Calculations on AlBN<sub>2</sub> (Pmn2<sub>1</sub>) with MS-B86bl yield a volume of 8.1 Å³/atom.
With r2SCAN+D4, we obtain for Bi<sub>4</sub>As<sub>2</sub>Se<sub>3</sub>S (Cm) (remark: doubtful: it includes the strain energy of another functional's geometry) a formation energy of -0.29 eV/atom.